Simulation summary

Compound; Space group; System; experiment; Functional; Remark; Bulk modulus [GPa]
Ga4TeSeS2; P3m1; -; -; PET-MAD-S 1.6+D3(BJ) (machine-learned potential); -; 33
Pb2ScNbO6; Amm2; -; -; MACE-MPA-0 (machine-learned potential); -; 93
ordered Ta0.5Nb0.5N; P3m1; -; -; SevenNet-0 (machine-learned potential); -; 209
Y2InGaO6; P-6m2; -; -; DFT-PBEsol; -; 163
TiCuAl2; P4/mmm; same cell size and shape as CoCuAl2; -; DFT-PBEsol; -; 233
Fe; Fm-3m; -; Fe (Im-3m): bulk modulus 168 GPa (293 K); DFT-PBEsol; doubtful; 319
SnBr4; P-43m; -; -; rev-vdW-DF2; -; 6
SiSn; P63mc; -; -; DFT (LDA); -; 66